Compound	System	Functional	Remark	Electric quadrupole interaction constant C_Q(⁶⁷Zn) [MHz]	EFG asymmetry parameter η
am-InGaZnO₄	Zn atom (neighbours O at 1.90, 1.96 and 1.98 Å; nearest metal Zn at 3.14 Å; 2.8 Å from the defect) at interstitial H (charge +1; as a hydroxyl; nearest metals Zn at 2.3 Å, Ga at 2.4 Å, Zn at 2.8 Å, In at 3.0 Å and Ga at 3.1 Å)	LAK on r2SCAN geometries	such values missed their lab check; a learned potential made the glass; the structure isn't a minimum in HSE06; includes a lasting rearrangement of the glass	34.3	0.62